breakdown of CCC already adsorbed on molybdenum (111) into C2* and adsorbed C by rev-vdW-DF2 (remark: this method missed its lab check) => activation barrier relative to the adsorbed reactant 0.71 eV
CCHCH₂CC on Ir(111) by r²SCAN+rVV10//rev-vdW-DF2 (remark: the same calculation in rev-vdW-DF2 missed its lab check) => energy of formation from CH₄(g) and H₂(g) 5.47 eV
hexagonal lanthanum sesquioxide, manganese on the lanthanum site, net spin 2 μB at charge +4 and 1 μB at charge +3 by hybrid DFT (HSE06) (remark: the spin is unsure; may be a broken-symmetry spin state) => ΔQ (+4/+3) 4.42 amu^½ Å, maximum atomic displacement between charge states +4 and +3 0.33 angstrom
HfO2 (space group Pca21), vacancy of O, charge -1, spin 1/2, on the O site with 4 Hf at a mean 2.18 Å, about C1 symmetry, nucleus: Hf with 6 O at 2.10 to 2.22 Å, 3.31 Å from the atom with the most spin by DD-PBE0 on HSE06 geometries (remark: the electron may be partly the host's own) => spin-up minus spin-down electron count in the atom's Voronoi cell 0.172 electrons
amorphous ternary oxide containing indium and zinc in a mole ratio of 1 to 3, O atom (neighbours Zn at 1.90 Å (which has 4 O), Zn at 1.98 Å (4 O), In at 2.13 Å (5 O), In at 2.57 Å (6 O)), defect-free, quenched sample 3, 1 eV broadening, energy scale calibrated to ZnO's measured peak by r²SCAN with half a core hole (remark: such values missed their lab check; a learned potential made the glass) => leading-edge position of the O K-edge XAS at σ_abs = 0.25 Mb 531.52 eV, center of mass of the O K-edge XAS spectrum between 528 and 548 eV 538.38 eV, location of the 1st of 2 maxima in the O K-edge absorption cross-section 536.9 eV, E_peak (O K-edge XAS, 2nd of 2 peaks) 542.9 eV
the gas-phase ion-pair formation e⁻ + MoF2Cl3 → MoF2Cl2⁺ + Cl⁻ + e⁻ by ωB97M-V//ωB97X-D3(BJ) (remark: not checked against measurements) => thermochemical reaction threshold ΔE(0 K) 7.76 eV
elemental rhodium (space group No. 225), free-standing (100) slab, 0.76 nm thick,, 4 atomic layers, with 6.9 O atoms/nm² adsorbed in an ordered layer on the top face, 300 K, current along [011], by projection on atomic spheres by DFT (r2SCAN) => relative contribution of adsorbed oxygen to the ballistic conductance 2.3 %, G_layer/G_total (ballistic, layer 1 from the top) 20.1 %, G_layer/G_total (ballistic, layer 2 from the top) 23.8 %, G_layer/G_total (ballistic, layer 3 from the top) 26.9 %, G_layer/G_total (ballistic, layer 4 from the top) 26.9 %
gaseous InOBr, name: bromooxoindium by binary-encounter-Bethe (BEB) theory on Hartree-Fock orbitals with an ωB97M-V threshold (remark: not checked against measurements) => maximum total electron ionization cross section σ_max 9.59 Å², electron ionization (EI) cross-section peak energy 75 eV
CCHCHCCHC on Ru(0001) by rev-vdW-DF2 => total net Bader charge summed over the adsorbate atoms -1.33 e, change in work function due to adsorption of one adsorbate per 1.02 nm² -0.52 eV, maximum harmonic vibrational wavenumber of the adsorbate 3050 1/cm
a 4-atom Cu cluster on α-cristobalite SiO2(101) with 4.9 Cl per nm², lowest form found, unreacted with the surface by rev-vdW-DF2 (remark: the same calculation in r2SCAN+rVV10 missed its lab check; rests on an intact structure that is metastable against reacting with the surface; the flat form isn't level) => energy per atom to break the cluster up completely into isolated adatoms on the surface 1.59 eV, dissociation energy for loss of one atom as an isolated adatom 2.43 eV, per-atom energy with the bulk metal as zero 1.82 eV, binding energy per atom relative to free atoms (positive = bound) 1.77 eV, fragmentation energy into adsorbed clusters of 2 and 2 atoms 1.31 eV
oxygen vacancy near the a-Al₂O₃/a-InGaZn₄O₇ interface, 3.7 Å into the amorphous InGaZn4O7 from interface 1, at a site bonded to 1 In + 3 Zn, Fermi level at the VBM of amorphous InGaZn4O7, against O2 molecules by HISS (remark: one site in one model; not checked against measurements) => ΔE_f, charge state +1 1.30 eV, ΔE_f, charge state 0 3.37 eV
Mn solute at the fcc Cu Σ3 (111)[1-10] STGB (coherent twin), substituting for Cu, 1.51 solute atoms per nm² by r²SCAN + Landauer transport (remark: this method missed its lab check on pure metals' clean boundaries; the solute hardly binds there; the solute's site lies off the boundary plane; what a magnetic solute adds depends strongly on the functional; may not be converged) => spin-up resistance-area product 0.0590 fΩ m², spin-down resistance-area product 0.234 fΩ m²
zinc-doped wurtzite BeO (41.7% of cation sites), stress-free, one quasi-random Be28Zn20O48 cell, single domain by DFT (r2SCAN) (remark: not checked against measurements) => stress-form piezoelectric constant (e33) 0.80 C m⁻², stress-form piezoelectric constant (e31) -0.36 C m⁻², stress-form piezoelectric constant (e15) -0.19 C m⁻², effective piezoelectric stress coefficient e31,f of a clamped film -0.64 C m⁻²
cyclo-C(CHCH₃)CCHCHCH adsorption structure on NiSi(111) with Ni/Si surface termination by rev-vdW-DF2 => total net Bader charge summed over the adsorbate atoms -1.85 e, change in work function due to adsorption of one adsorbate per 1.16 nm² -0.56 eV, maximum harmonic vibrational wavenumber of the adsorbate 3123 1/cm
dication [Bi(NH₃)(OH)(H₂O)₅]²⁺ in water, distorted pentagonal bipyramidal, singlet by B3LYP-D4/C-PCM with no outer waters => bond distance d(O–H) for the H with the most positive atomic charge 0.972 angstrom, zero-point vibrational energy (ZPVE) 445.7 kJ/mol, ligancy of Bi 7
reaction Si(OH)₂(CH₃)(OSiH₃) + HCl → SiCl(OH)₂(CH₃) + SiH₃(OH) in aqueous solution, undissociated molecules at 1 mol/L in pure water, no explicit solvent by ωB97M-V/SMD//B3LYP-D4 (remark: checked against only a few measurements) => Gibbs free energy change for the reaction at 25 °C 8.1 kJ/mol, electronic energy change of the reaction 9.4 kJ/mol
the reaction CH3CH2CH3* → CH3CH2CH2* + H* on Si-terminated PtSi(011) (axes b < a < c) by optB88-vdW//rev-vdW-DF2 (remark: not checked against measurements) => reaction energy relative to isolated adsorbed species, without coadsorbate interactions -0.99 eV
two-atom system of uncharged F and Co in free space, lowest electronic state found, spin-unrestricted by scalar-relativistic r²SCAN => N_α − N_β at R = 0.4 Å 2, N_α − N_β at R = 0.45 Å 2, N_α − N_β at R = 0.5 Å 2, N_α − N_β at R = 0.6 Å 2, N_α − N_β at R = 0.7 Å 2, N_α − N_β at R = 0.8 Å 2
the gas-phase reaction SiH2(CO) → SiH2 + CO by ωB97M(2)//PBE0-D3(BJ) (remark: not checked against measurements) => bond strength as the dissociation enthalpy at T = 298 K 97.1 kJ/mol
gaseous RuH2(PF3)2, name: dihydridobis(trifluorophosphine)ruthenium by ωB97M-V without VV10//ωB97X-D3(BJ) (remark: not checked against measurements) => mean static electronic polarisability 13.1 Å³
gas-phase dissociation NiCp(OH)⁻ → Ni(OH) + Cp⁻ by ωB97M-V//ωB97X-D3(BJ) (remark: not checked against measurements; the double hybrid and the other functionals disagree) => fragmentation energy at 0 K 2.70 eV
otherwise H-covered 4H-SiC(000-1) with bilayer steps, reaction PH2* → PH* + H* (decomposition of an adsorbed fragment; the group's H moves to a surface Si atom that is two bonds from its site) at two neighbouring atoms of a step's edge (Si-PH2 and bare Si), 2.62 nm² cell by r²SCAN+rVV10 => d(H–Si) at the TS (bond formed) 1.83 angstrom, transition-state interatomic distance of the P–H bond broken in the reaction 1.74 angstrom, minimum possible magnitude of the imaginary frequency at the saddle point 1138 1/cm
SiO₂ glass with six Si atoms per OH group (represented by Si₃₆O₇₅H₆), reaction Si-O + H2 → Si-H + H-O of one molecule with one Si-O bond, at one 1.63 Å bond picked for a low product, with the attacked Si bonded to 4 O, and the leaving O to 2 Si at an angle of 125° to the bond by PBE0-D3(BJ) on r²SCAN+rVV10 geometries (remark: the glass is a bond-switching model) => calculated zone-centre energy gap of the cell prior to the molecule's arrival 8.32 eV, calculated Γ–Γ gap of the periodic cell at the reactant-complex geometry 8.38 eV, calculated gamma-point energy gap of the simulation cell at the TS geometry 7.07 eV, calculated band gap E_g of the simulation cell (Γ point, product) 8.13 eV
gaseous AlH2(NiPr2), name: (diisopropylamido)dihydridoaluminium by ωB97M-V//ωB97X-D3(BJ) => E(cation, optimized) − E(cation, neutral geometry) -0.51 eV
gaseous Al(CH3CH(CH2)CH3)2Cl, 10 Pa in 100 Pa of N2 by unimolecular rate theory on CCSD(T)//PBE0-D3(BJ) (remark: the same calculation in ωB97M-V missed its lab check on main-group rates) => base-10 logarithm of the total one-step unimolecular dissociation rate in s⁻¹ at 100 °C -4.0, base-10 logarithm of the total one-step unimolecular dissociation rate in s⁻¹ at 200 °C -0.4, base-10 logarithm of the total one-step unimolecular dissociation rate in s⁻¹ at 300 °C 1.9, base-10 logarithm of the total one-step unimolecular dissociation rate in s⁻¹ at 400 °C 3.6, temperature where the summed rate of all one-step unimolecular decomposition channels equals 0.01 s⁻¹ 150 °C
(Ga, Ta) co-doped SrHfO₃ perovskite (1 Ga and 1 Ta on Hf sites per 8 f.u.), lowest arrangement found, stress-free, space group P-1, pseudocubic axes a ≤ b ≤ c, single domain at 0 K and fixed strain by DFT-LDA (remark: the same calculation in r2SCAN+rVV10 missed its lab check) => min. principal dielectric constant (static) 26.3, middle eigenvalue of ε_static 28.6, largest principal static dielectric constant 37.1
Ag_4 on TiN(111):F, with F in all sites of the next N layer, lowest form found, unreacted with the surface by r²SCAN+rVV10 (remark: this method missed its lab check; a larger cell may hold a lower, longer shape; an idealized termination; the flat form isn't level) => energy per atom to break the cluster up completely into isolated adatoms on the surface 1.22 eV, dissociation energy for loss of one atom as an isolated adatom 1.82 eV, per-atom energy with the bulk metal as zero 1.74 eV, binding energy per atom relative to free atoms (positive = bound) 1.44 eV, fragmentation energy into adsorbed clusters of 2 and 2 atoms 1.45 eV
amorphous ternary oxide containing indium and zinc in a mole ratio of 5 to 1, O atom (bonded to 4 In at 2.08 to 2.27 Å), defect-free, quenched sample 1 by DFT (r2SCAN) (remark: such values missed their lab check; a learned potential made the glass) => ¹⁷O quadrupole coupling constant (C_Q) 2.73 MHz, asymmetry parameter η of the electric field gradient tensor 0.58
C15 YIr2 (space group Fd-3m), r2SCAN structure by r²SCAN + Boltzmann transport with a constant mean free path (remark: this method missed its lab check; the mean Hall coefficient's sign depends on the scattering that is assumed) => ordinary low-field Hall coefficient R_H at 295 K (negative for electrons) 6.89 ×10⁻¹⁰ m³/C
NH₂⁺ + YH₂ + 2e⁻ fragmentation channel of gas-phase YH₂(NH₂) under electron impact by B2GP-PLYP-D3(BJ)//ωB97X-D3(BJ) (remark: not checked against measurements) => thermochemical reaction threshold ΔE(0 K) 15.43 eV
the reaction Si3H8* + Br* → SiH3SiH2SiH2* + HBr* on Si-terminated tetragonal WSi2(112) by harmonic transition-state theory on optB88-vdW//rev-vdW-DF2 (remark: the same calculation in rev-vdW-DF2 missed its lab check on barriers) => base-10 logarithm of the per-site forward rate constant in s⁻¹ at 200 °C and unit coverages -1.9, base-10 logarithm of the per-site forward rate constant in s⁻¹ at 300 °C and unit coverages 0.6, base-10 logarithm of the per-site forward rate constant in s⁻¹ at 400 °C and unit coverages 2.3, common logarithm of the rate constant of the back reaction in s⁻¹ per site, at 300 °C and unit coverages 6.3
Ga on As's site near the interface of pseudomorphic Al0.25Ga0.75As on GaAs(001), 4.9 Å into the Al0.25Ga0.75As from interface 1, at a site bonded to 1 Al + 3 Ga by hybrid DFT (HSE06) (remark: one site in one model) => net magnetic moment (spin only) in charge state +2 0.00 Bohr magnetons, shortest bond length of the Ga atom, to Ga, charge state +2 2.42 angstrom, intrinsic atomic orbital (IAO) partial charge of Ga in charge state +2 0.05 e